Ba2HfO6Ta (space group P4/mmm, #123) | DFT (r2SCAN) | ρ_calc 8.580 g/cm^3 | average distance from each atom to its closest neighbor 2.219 Å | lattice constant a 5.846 Å | unit cell dimension c 4.134 Å | mean bond length between the Hf site and its 6 nearest neighbours 2.092 Å
CaThF6 (space group Fm-3m) | r2SCAN+D3(BJ) | atomic volume 22.5 Å³/atom
L12 Pd3Sn (space group Pm-3m, #221), (001)-plane biaxial strain: +3.6% | DFT-PBEsol | calculated bandgap energy 0.00 eV
η-Hf3N2 (space group R-3m, #166), at 4.5 gigapascals | DFT-PBEsol | lowest q = 0 optical phonon frequency ν_opt (minus sign if imaginary) 94.03 cm^-1